Calculated properties

Calculations on tetragonal yttrium scandium aluminum nitride YScAl<sub>2</sub>N<sub>4</sub> [#99] with TM (remark: doubtful: the gap is so narrow that the bands may be inverted) yield a directionally averaged hole effective mass (harmonic mean) of 0.362 m_0.
With LDA, we obtain for Zn8SeTe7 [P3m1] a directionally averaged hole effective mass (harmonic mean) of 0.203 m_0.
Calculations on monoclinic Ga2 S1 Se1 Te1 [#9] with r2SCAN yield a directionally averaged hole effective mass (harmonic mean) of 0.913 m_0, a maximum zone-centre vibrational frequency of the computational cell of 310.0 cm^-1 and a mixing energy relative to Ga<sub>2</sub>SeTe<sub>2</sub> and Ga<sub>2</sub>SeS<sub>2</sub> in the Imm2 structure of 20.28 meV per atom.
With SG4, we obtain for Ga2Al3As5 [R3m] a directionally averaged hole effective mass (harmonic mean) of 0.170 m_0.
With rVV10, we obtain for trigonal tin scandium telluride SnSc<sub>4</sub>Te<sub>7</sub> [#164] (remark: doubtful: the gap is so narrow that the bands may be inverted) a directionally averaged hole effective mass (harmonic mean) of 0.457 m_0.
Calculations on SrZrBi2O8 [C2/m] with r2SCAN yield a directionally averaged hole effective mass (harmonic mean) of 2.540 m_0.
Calculations on triclinic Ag4 S5 Se3 Si2 Zn2 [#1] with PBEsol (remark: doubtful) yield a directionally averaged hole effective mass (harmonic mean) of 0.655 m_0.
With r2SCAN+rVV10, we obtain for LuAl2N3 [Imm2] a directionally averaged hole effective mass (harmonic mean) of 1.571 m_0.
Calculations on hexagonal Ba1 Cd1 H1 P1 [#186] with mBJ yield a directionally averaged hole effective mass (harmonic mean) of 0.404 m_0.
With HSE06, we obtain for monoclinic Bi1 Cl1 S2 Zn1 [#12] (remark: doubtful) a directionally averaged hole effective mass (harmonic mean) of 0.645 m_0.
With PBEsol, we obtain for AuInS2 [P42/m] a directionally averaged hole effective mass (harmonic mean) of 0.919 m_0, a Voigt–Reuss–Hill shear modulus of 5.22 GPa, an E<sub>Hill</sub> of 13.17 GPa, a C<sub>11</sub> of 10.29 GPa and a C<sub>12</sub> of 3.08 GPa.
With optB88-vdW, we obtain for orthorhombic As1 B1 Ga1 N1 [#38] a directionally averaged hole effective mass (harmonic mean) of 0.290 m_0.
With rVV10, we obtain for Na2ThBr3Cl3 [P31m] (remark: doubtful) a directionally averaged hole effective mass (harmonic mean) of 2.231 m_0.
Calculations on trigonal cesium potassium silver telluride CsKAg<sub>2</sub>Te<sub>2</sub> [#164] with r2SCAN yield a directionally averaged hole effective mass (harmonic mean) of 0.190 m_0, a Voigt–Reuss–Hill shear modulus of 15.10 GPa, an E<sub>Hill</sub> of 37.86 GPa, a C<sub>11</sub> of 66.31 GPa and a C<sub>12</sub> of 28.33 GPa.
Calculations on monoclinic Cs1 K1 Li2 Te4 Zr1 [#3] with r2SCAN+SOC yield a directionally averaged hole effective mass (harmonic mean) of 0.768 m_0.
With BLYP, we obtain for SrLa2O2F4 [I4/mmm] a directionally averaged hole effective mass (harmonic mean) of 5.615 m_0.
Calculations on monoclinic Au1 P1 S2 [#8] with r2SCAN+D3(BJ) yield a directionally averaged hole effective mass (harmonic mean) of 0.824 m_0.
Calculations on orthorhombic Al2 Ga1 N1 P2 [#44] with r2SCAN yield a directionally averaged hole effective mass (harmonic mean) of 0.353 m_0.
With r2SCAN+rVV10, we obtain for monoclinic potassium gallium scandium oxide K<sub>2</sub>GaScO<sub>4</sub> [#10] (remark: doubtful) a directionally averaged hole effective mass (harmonic mean) of 1.087 m_0.
With LMBJ, we obtain for orthorhombic beryllium mercury cadmium selenide BeHgCdSe<sub>3</sub> [#44] a directionally averaged hole effective mass (harmonic mean) of 0.362 m_0.
With r2SCAN+D3(BJ), we obtain for Ge2Bi2Te3Se3 [Cm] a directionally averaged hole effective mass (harmonic mean) of 0.388 m_0, a maximum zone-centre vibrational frequency of the computational cell of 304.9 cm^-1 and a mixing energy relative to GeBiTe<sub>3</sub> and GeBiSe<sub>3</sub> in the P-31m structure of 8.180 meV per atom.
With r2SCAN, we obtain for rhombohedral cadmium zinc telluride Cd<sub>3</sub>Zn<sub>4</sub>Te<sub>7</sub> [#160] a directionally averaged hole effective mass (harmonic mean) of 0.275 m_0.
Calculations on monoclinic lanthanum titanium oxide La<sub>2</sub>Ti<sub>2</sub>O<sub>7</sub> [#12] with r2SCAN (remark: doubtful) yield a directionally averaged hole effective mass (harmonic mean) of 1.615 m_0.
With LMBJ, we obtain for cubic potassium sodium tantalum oxide KNaTa<sub>2</sub>O<sub>6</sub> [#225] (remark: doubtful) a directionally averaged hole effective mass (harmonic mean) of 1.832 m_0.